Simulation summary

Formula	Case	Method	Remark	Solution energy (taking up NH3 and giving off H2O) [eV per N]	Change on doping in the vacuum-level step (face near the dopants minus far face) [eV]
antipolar Pbca ZrO2 (001) slab in vacuum (6 cation layers)	indexed on a 10.1 × 5.3 × 5.1 Å cell, bare, doped with 2 N for O and 1 O vacancy per 53 Å² cell, dopants in the second cation layer	r²SCAN on r²SCAN+rVV10 geometries	not checked against measurements; includes a lasting rearrangement of the host; includes a move of the O vacancy to the surface	2.647	0.72